When orthorhombic MnFe (Pmmn) is calculated with DFT (r2SCAN), the avg. Bader charge (Mn) is 0.14 e and the avg. Bader charge (Fe) is -0.14 e.
When monoclinic Sc6C2O3N (C2/m) is calculated with DFT (r2SCAN), the avg. Bader charge (Sc) is 1.80 e, the avg. Bader charge (C) is -2.17 e, the avg. Bader charge (O) is -1.51 e and the avg. Bader charge (N) is -1.92 e.
We ran DFT (r2SCAN) on tetragonal FeCoP (P4/nmm) and found that its avg. Bader charge (Fe) is 0.63 e, its avg. Bader charge (Co) is 0.05 e and its avg. Bader charge (P) is -0.69 e.
When MgAs2Se4 (C2/m) is calculated with DFT (r2SCAN), the avg. Bader charge (Mg) is 1.66 e, the avg. Bader charge (As) is 0.68 e and the avg. Bader charge (Se) is -0.75 e.
We ran r²SCAN+rVV10 on monoclinic La4BiSb2As (P2/m) and found that its avg. Bader charge (La) is 1.61 e, its avg. Bader charge (Bi) is -1.52 e, its avg. Bader charge (Sb) is -1.60 e and its avg. Bader charge (As) is -1.71 e.
When triclinic Gd5Co2O12 (P1) is calculated with r²SCAN+U, the avg. Bader charge (Gd) is 2.16 e, the avg. Bader charge (Co) is 1.72 e and the avg. Bader charge (O) is -1.19 e.
When C5H16Cl2MgO9P2 (P-1) is calculated with r²SCAN+rVV10, the avg. Bader charge (Mg) is 1.79 e, the avg. Bader charge (H) is 0.26 e, the avg. Bader charge (C) is 0.00 e, the avg. Bader charge (P) is 3.67 e, the avg. Bader charge (O) is -1.43 e and the avg. Bader charge (Cl) is -0.22 e.
When cubic Sc3BSb (Pm-3m) is calculated with DFT (r2SCAN), the avg. Bader charge (Sc) is 1.48 e, the avg. Bader charge (B) is -2.47 e and the avg. Bader charge (Sb) is -1.97 e.
When tetragonal VCo5Ga4 (P4/mmm) is calculated with DFT (r2SCAN), the avg. Bader charge (V) is 1.00 e, the avg. Bader charge (Co) is -0.42 e and the avg. Bader charge (Ga) is 0.28 e.
When hexagonal CaCu3Al2 (P6/mmm) is calculated with DFT (r2SCAN), the avg. Bader charge (Ca) is 1.36 e, the avg. Bader charge (Cu) is -1.20 e and the avg. Bader charge (Al) is 1.12 e.
When orthorhombic Mn5PdPt4 (Pmmm) is calculated with DFT (r2SCAN), the avg. Bader charge (Mn) is 0.92 e, the avg. Bader charge (Pd) is -0.68 e and the avg. Bader charge (Pt) is -0.98 e.
When TaNb2Te2Se4 (P3m1) is calculated with r²SCAN+rVV10, the avg. Bader charge (Ta) is 1.24 e, the avg. Bader charge (Nb) is 1.55 e, the avg. Bader charge (Te) is -0.59 e and the avg. Bader charge (Se) is -0.79 e.